First-principles data

Compound	Case	Theory	Remark	Result
otherwise H-covered Si(110)	band of the Si-H stretch of SiH3 bonded to Si (2 modes per cell) at the reacting site after the step Si2H6(g) → Si2H5* + H* (at two bonded surface atoms (bare Si and bare Si)), 1.3 nm² cell	r2SCAN+rVV10	the product may have lower forms	lowest harmonic frequency in the band 2192 cm⁻¹; harmonic frequency ω of the band's highest-frequency mode 2214 cm⁻¹; ω$_{harm}$ for an E-field along the surface normal 2195 cm⁻¹; harmonic wavenumber for an electric field parallel to the surface 2212 cm⁻¹
SiO$_{2}$ (amorphous, surface OH: 4.1 nm⁻²)	band of the antisymmetric C-H stretch of CH2 bonded to C and N (2 modes per cell) at the reacting site before the step O-H* + O-Hf(NEtMe)3* → (O)2Hf(NEtMe)2* + HNEtMe (earlier: Hf(NEtMe)4 binds at O-H and loses NEtMe as HNEtMe), cell area 1.5 nm²	r2SCAN+rVV10	such values missed their lab check in r2SCAN+rVV10; one small patch, and a learned potential made the glass	lowest harmonic frequency in the band 2964 cm⁻¹; harmonic frequency ω of the band's highest-frequency mode 2968 cm⁻¹